Mn1 O1 [Cmc2_1] was studied in r2SCAN+U, where its density equals 4.46 g/cm³ and its energy above competing phases equals -59 meV/atom. When Mn1 O1 (manganosite, Fm-3m) is measured, the density is 5.36 g/cm³ (specific gravity of mineral).
H1 Mn2 O4 [Pm] was studied in r2SCAN+U, where its volume equals 10.2 Å³/atom.
Cu4 S4 Ti1 [I-42m] was studied in HSEsol, where its theoretical least direct gap equals 2.76 eV, its density equals 4.68 g/cm³ and its energy above competing phases equals -62 meV/atom.
Ba2 Eu1 Mo1 O6 [Fm-3m] was studied in DFT-HSE06, where its theoretical band gap equals 0.46 eV.